Calculated properties

formula	system	functional	remark	in-plane lattice constant held at the single-layer value [Å]	interlayer binding energy per interface [meV Å⁻²]	ΔV (top vacuum − bottom vacuum) [mV]	out-of-plane 2D polarization (positive upward) [pC/m]
a 4-layer stack of WSe2 in AbA BcB CbC BcB stacking	sites lettered from the bottom, anions in capitals	optB86b-vdW	not checked against measurements	3.297	25.20	-50.6	-0.448